First-principles data

Calculations on cubic La6FePb2 (Fm-3m) with r2SCAN, with independent particles yield an extinction coefficient k of the film at 193 nm of 2.06 and an optical constant n of the film at a wavelength of 193 nm of 0.54.

Calculations on tetragonal CaGaN (P4/nmm) with r2SCAN, with independent particles yield an extinction coefficient k of the film at 193 nm of 1.56 and an optical constant n of the film at a wavelength of 193 nm of 1.58.

Calculations on Ti6MoCo5 (Immm) with r2SCAN, with independent particles yield an extinction coefficient k of the film at 193 nm of 2.34, an optical constant n of the film at a wavelength of 193 nm of 0.89 and a film thickness required to reach an optical density of 3 at 193 nm of 48 nm.

With r2SCAN+rVV10 with the gap of HSE06, with independent particles, we obtain for Cs2Tb6N2Te7 (C2/m) an extinction coefficient k of the film at 193 nm of 1.87 and an optical constant n of the film at a wavelength of 193 nm of 2.10.

With r2SCAN+rVV10 with the gap of HSE06, with independent particles, we obtain for BiSbTe2S (R3m) an extinction coefficient k of the film at 193 nm of 1.37 and an optical constant n of the film at a wavelength of 193 nm of 0.82.

Calculations on tetragonal CaNi2Ge2 (I4/mmm) with r2SCAN+rVV10, with independent particles yield an extinction coefficient k of the film at 193 nm of 1.77 and an optical constant n of the film at a wavelength of 193 nm of 1.74.

With r2SCAN+rVV10 with the gap of HSE06, with independent particles, we obtain for trigonal BaMg5Bi4 (P-3m1) an extinction coefficient k of the film at 193 nm of 2.03, an optical constant n of the film at a wavelength of 193 nm of 0.73 and a film thickness required to reach an optical density of 3 at 193 nm of 57 nm.

With r2SCAN, with independent particles, we obtain for orthorhombic Mg2Rh3Al (Cmmm) an extinction coefficient k of the film at 193 nm of 1.46 and an optical constant n of the film at a wavelength of 193 nm of 1.45.